{"compound": "La4Te7", "space_group": "Cmm2", "system": "neutral Te vacancy (5-fold site), 33-atom cell, La-rich", "method": "r2SCAN+D3(BJ)-ATM", "remark": "doubtful: it includes the strain energy of another functional's geometry", "E_f [eV]": 1.2}
{"compound": "tetragonal NpAs2", "space_group": "P4/nmm", "system": "neutral Np vacancy defect (VNp), calculated in a cell of 24 atoms", "method": "GGA-PBEsol", "average outward displacement of the defect's nearest neighbors [Å]": -0.042, "maximum atomic displacement in the host lattice [Å]": 0.066}
{"compound": "tetragonal Nb5Mn", "space_group": "P4/mmm", "system": "(101) slab, film thickness 9.1 Å", "method": "HSE06 hybrid DFT", "D(E) averaged from about 0.2 eV below to about 0.2 eV above EF [states/eV per atom]": 0.737}
{"compound": "rhombohedral SmTlTe2", "space_group": "R-3m", "method": "GGA-PBEsol", "magnetization M [μ_B/atom]": 1.3}
{"compound": "monoclinic Sn4SeTe3", "space_group": "P2/c", "system": "(110) slab, film thickness 11.1 Å", "method": "r2SCAN meta-GGA", "ionization potential (IP) [eV]": 4.2}
{"compound": "kesterite Cu2ZnGeS4", "system": "Ru at the Zn position (RuZn), 1 out of 4", "method": "r2SCAN+D3(BJ)-ATM", "ΔE_sub [eV]": 2.5}
{"compound": "tetragonal Sc2ZnAl", "space_group": "P4/mmm", "method": "GGA-PBEsol", "formation energy from the elements [eV per atom]": -0.4}
{"compound": "SnAs", "system": "(100)-oriented slab, about 8 Å thick, with lead in place of the outermost tin", "method": "GGA-PBEsol", "remark": "doubtful", "D(E) averaged from about 0.2 eV below to about 0.2 eV above EF [states/eV per atom]": 0.315}